r2SCAN run on monoclinic Zr2CuPdAl2 (C2/m) (remark: doubtful: the cells may be in different spin or electronic states, so their differences needn't come from the stated change) finished: formation energy referenced to the Imma phases of ZrCuAl and ZrPdAl = -10.40 meV atom⁻¹